First-principles data

* C2 Ga1 Hf4 P1 [P-6m2]: DFT-HSE06 average DOS within approximately ±0.2 eV of the Fermi level 0.269 states/eV per atom, G_VRH 122.0 GPa, Young's modulus E in the Hill approximation 293.9 GPa, elastic modulus C11 320.1 GPa, elastic modulus C12 79.71 GPa, elastic modulus C13 96.29 GPa
* Cu2 Ir1 Pt1 [P4mm]: DFT-r2SCAN average DOS within approximately ±0.2 eV of the Fermi level 0.936 states/eV per atom, mean carrier speed at the Fermi energy 3.336 10⁵ m/s, direction-averaged Drude plasma frequency 5.594 eV, Drude plasma frequency for light polarized in the basal plane 6.059 eV, ωp ∥ c 4.522 eV, ρ × λ (directional average) 7.867 10⁻¹⁶ Ω m²
* L12 TaRh3 [Pm-3m]: DFT-PBEsol average DOS within approximately ±0.2 eV of the Fermi level 0.523 states/eV per atom, mean carrier speed at the Fermi energy 5.370 10⁵ m/s, direction-averaged Drude plasma frequency 5.607 eV, ρ × λ (directional average) 9.767 10⁻¹⁶ Ω m²
* Mo2 S6 Sn1 [P-3m1], keeping the Hf2SnS6 lattice: rVV10 average DOS within approximately ±0.2 eV of the Fermi level 0.576 states/eV per atom, spin polarisation in the vicinity of the Fermi level 80.04 %, maximum local spin moment 1.641 μB
* C40 TiSi2 [P6222]: DFT (LDA) average DOS within approximately ±0.2 eV of the Fermi level 0.415 states/eV per atom
* Ta2Ti2GeSi [P4mm]: SCAN average DOS within approximately ±0.2 eV of the Fermi level 0.529 states/eV per atom
* Li5AgCu4 [Cmmm], -1.5% uniaxial strain along [100]: HSE12 average DOS within approximately ±0.2 eV of the Fermi level 0.246 states/eV per atom, total energy per atom referenced to zero strain 0.710 meV/atom, uniaxial stress σ (positive in tension) -1.078 GPa
* Cu3 In2 Sc2 [R-3m]: DFT-r2SCAN average DOS within approximately ±0.2 eV of the Fermi level 0.615 states/eV per atom
* MnRhPtSn [F-43m]: WC average DOS within approximately ±0.2 eV of the Fermi level 0.753 states/eV per atom, mean carrier speed at the Fermi energy 4.280 10⁵ m/s, spin polarisation in the vicinity of the Fermi level -28.86 %, maximum local spin moment 3.810 μB
* Cd2 Se3 Sn2 Te1 [Pm], keeping the Zn2Cd2Se3Te lattice: AM05 average DOS within approximately ±0.2 eV of the Fermi level 0.070 states/eV per atom
* Pt1 Te2 [Pnnm]: DFT-HSE06 average DOS within approximately ±0.2 eV of the Fermi level 0.589 states/eV per atom
* Cu1 Pd5 Zn2 [I4/mmm], keeping the Pd5Au2Cu lattice: HSE12 (remark: doubtful) average DOS within approximately ±0.2 eV of the Fermi level 0.410 states/eV per atom
* In2 Pd3 Zn1 [P4/mmm], keeping the Mg2Pd3Zn lattice: r2SCAN+rVV10 average DOS within approximately ±0.2 eV of the Fermi level 0.358 states/eV per atom
* Al1 Pt2 [I4/mmm]: rSCAN average DOS within approximately ±0.2 eV of the Fermi level 0.342 states/eV per atom, mean carrier speed at the Fermi energy 8.975 10⁵ m/s, direction-averaged Drude plasma frequency 7.656 eV, Drude plasma frequency for light polarized in the basal plane 7.527 eV, ωp ∥ c 7.907 eV, ρ × λ (directional average) 8.888 10⁻¹⁶ Ω m²
* ordered MoSi0.5Ge1.5 [C2]: DFT-HSE06 average DOS within approximately ±0.2 eV of the Fermi level 0.067 states/eV per atom
* As2 Bi1 Sb1 [R3m], -1% strain applied along the [1-100] axis: rVV10 average DOS within approximately ±0.2 eV of the Fermi level 0.178 states/eV per atom, total energy per atom referenced to zero strain 0.534 meV/atom, uniaxial stress σ (positive in tension) -0.583 GPa
* ScZn2 [P-62m]: DFT (LDA) average DOS within approximately ±0.2 eV of the Fermi level 0.516 states/eV per atom
* Ge1 Hf2 [I4/mcm], +1% strain applied along the [110] axis: OFR2 average DOS within approximately ±0.2 eV of the Fermi level 0.354 states/eV per atom, total energy per atom referenced to zero strain 1.265 meV/atom, uniaxial stress σ (positive in tension) 2.151 GPa
* Co4 Pt1 Ti1 [F-43m]: DFT-r2SCAN (remark: doubtful) average DOS within approximately ±0.2 eV of the Fermi level 1.102 states/eV per atom, spin polarisation in the vicinity of the Fermi level -56.32 %, maximum local spin moment 1.887 μB
* Ba1 Cu3 O4 [Cmmm], +2% (010) biaxial strain: PBEsol+D3(BJ) average DOS within approximately ±0.2 eV of the Fermi level 0.337 states/eV per atom, spin polarisation in the vicinity of the Fermi level 0.08 %, maximum local spin moment 0.211 μB
* Co1 La1 Sb2 [P4/nmm]: AM05 average DOS within approximately ±0.2 eV of the Fermi level 0.674 states/eV per atom, spin polarisation in the vicinity of the Fermi level -1.15 %, maximum local spin moment 0.872 μB
* Co1 Mn2 Zn1 [P4mm]: PBEsol+SOC average DOS within approximately ±0.2 eV of the Fermi level 1.098 states/eV per atom, maximum local spin moment 3.272 μB, magnitude of the largest atomic orbital magnetic moment 0.040 μB
* Sr2Cd4AlInSi2 [C2], on the lattice of Sr2Zn4AlInSi2: DFT-PBEsol average DOS within approximately ±0.2 eV of the Fermi level 0.215 states/eV per atom
* Co5 Pd1 [P-3m1], at a pressure of 5 GPa: PBEsol+SOC average DOS within approximately ±0.2 eV of the Fermi level 1.121 states/eV per atom, maximum local spin moment 1.730 μB, magnitude of the largest atomic orbital magnetic moment 0.086 μB